Simulation summary

[ωB97M-V//r2SCAN+rVV10] a-HfO2 (6.7 OH/nm²), reaction O-[C5H13O2Si]* + Hf(MeCp)2Me(OMe) → O-Hf(MeCp)2(OMe)* + [C5H13O2Si]Me* (Hf(MeCp)2Me(OMe) = methoxo(methyl)bis(methylcyclopentadienyl)hafnium) at a full inhibitor layer of trimethoxy(propyl)silane (bound by Si(nPr)(OMe)3 + H* → SiC5H13O2* + CH4O; 2.5 per nm²), less one molecule per cell,, lateral cell area: 1.19 nm² (remark: not checked against measurements; a spectator ligand has slipped on or left its metal; an unconfirmed saddle; one patch of a glass that a learned potential made): TS energy relative to separated reactants = 0.82 eV, energy barrier with respect to the adsorbed state = 2.09 eV
[r2SCAN+rVV10] amorphous Si3N4 with 4.3 NH2 and 4.3 NH per nm², reaction Mo(CO)6 → MoC6O6(NH2)* (in which the surface's Si-N bond parts, with what it took from the surface in brackets) at a full inhibitor layer of pivalic acid (bound by tBuCOOH + NH2* → C5H9O2* + NH3; 3.4 per nm²), 1.16 nm² cell (remark: not checked against measurements; from a constrained structure, not a true saddle; its edge-sharing tetrahedra may be unusually reactive; one patch of a glass that a learned potential made; the slab has a lower form): TS energy relative to separated reactants = 4.61 eV, energy barrier with respect to the adsorbed state = 4.97 eV, change in transition-state energy on inhibition, inhibited minus uninhibited, most favourable site on each surface = 3.61 eV
[r2SCAN+rVV10] clean (110) facet of W, reaction Hf(OtBu)4 → C16H35HfO4* + H* (by C-H scission; Hf(OtBu)4 = tetrakis(tert-butoxo)hafnium) at a full inhibitor layer of acetic acid (bound by AcOH → C2H3O2* + ½ H2; 7.4 per nm²), less one molecule per cell,, lateral cell area: 1.48 nm² (remark: not checked against measurements; a higher saddle may lie on the way): TS energy relative to separated reactants = 2.48 eV, energy barrier with respect to the adsorbed state = 3.12 eV, change in transition-state energy on inhibition, inhibited minus uninhibited, most favourable site on each surface = 5.39 eV
[optB88-vdW//r2SCAN+rVV10] methylated amorphous SiO2 (a model of SiOCH), with 2.8 Si-CH3 and 1.4 OH per nm², reaction C-H* + RuO4 → C-(RuO4·H)* at a full inhibitor layer of pivalic acid (bound by tBuCOOH + OH* → C5H9O2* + H2O; 0.7 per nm²), 1.45 nm² cell (remark: not checked against measurements; one patch of a glass that a learned potential made; the slab may have a lower form): TS energy relative to separated reactants = 0.84 eV, energy barrier with respect to the adsorbed state = 1.55 eV, change in transition-state energy on inhibition, inhibited minus uninhibited, most favourable site on each surface = 0.16 eV, reaction energy from the separated reactants to the adsorbed products = -0.76 eV